PtNi7Ge2Si6 (Pm) by MACE-MPA-0 (machine-learned potential) -> bulk modulus 158 GPa
HfZrVTe$_6$ (P3m1, #156) by PBE+D3(BJ) -> energy of formation -0.65 eV/atom
TaWSe$_4$, 2D sheet, uniaxially strained by +1.2% along a shortest lattice vector by DFT (PBE) -> lattice constant a 3.444 Å, lattice constant b 5.881 Å, mean distance to the nearest neighbour 2.567 Å, height between the outermost atoms 3.382 Å, shortest distance from Ta to its first shell of neighbours 2.593 Å, longest distance from Ta to its first shell of neighbours 2.610 Å
Ta$_2$O$_5$ (Pbam, #55), [100]–[010] shear strain: +1.2% by DFT (PBEsol) -> energy relative to the unstrained cell 0.247 meV/atom, shear stress 0.360 GPa
Al4SeS3 (P-3m1), P-3m1 order with 0% unlike pairs by PET-OMat-S+D3(BJ) (machine-learned potential) -> volume 22.2 Å³/atom
HfV (R-3m, #166) by MACE-MPA-0 (machine-learned potential) -> elastic constant C11 116.8 GPa, elastic constant C12 94.07 GPa, elastic constant C13 74.78 GPa, elastic constant C33 151.8 GPa, elastic constant C44 -6.94 GPa
NaCrO$_2$ (C2/m, #12), [010]–[001] shear strain: +2.25% by DFT (PBE) -> largest spin moment on one atom 2.733 μB, energy relative to the unstrained cell 0.923 meV/atom, shear stress 1.264 GPa
WMoTe$_4$ (P-6m2, #187), +1% (0001) biaxial strain by DFT-LDA -> mean electron mass 0.49 m_e
Ga$_2$AlP$_2$As (P3m1, #156) by optB88-vdW -> volume 22.2 Å³/atom
GeTa$_2$C$_2$Sn (P3m1, #156) by PET-MAD-S 1.6 (machine-learned potential) -> lowest optical phonon at the zone centre (negative if imaginary) 59.50 cm⁻¹
In5GaN6 (Pmm2), +1.5% biaxial strain in the (001) plane by DFT (PBE) -> energy relative to the unstrained cell 2.943 meV/atom, mean in-plane stress, positive in tension 2.000 GPa
SrAl2Te4 (I422) by rev-vdW-DF2 -> theoretical smallest direct gap 1.601 eV
Sn$_2$SSe$_3$ (P3m1, #156) by PET-OMat-S+D3(BJ) (machine-learned potential) -> volume 24.8 Å³/atom
LuSc$_4$N$_5$ (I4/m, #87) by r2SCAN meta-GGA -> volume 11.8 Å³/atom
Pb$_3$ZrTi$_2$O$_9$ (Pmm2, #25), -1% (001) biaxial strain by r2SCAN meta-GGA (remark: doubtful) -> mean electron mass 1.24 m_e
Zn$_2$NBr, 2D sheet, in-plane strain: +2%, biaxial by DFT (PBEsol) -> theoretical smallest direct gap 0.622 eV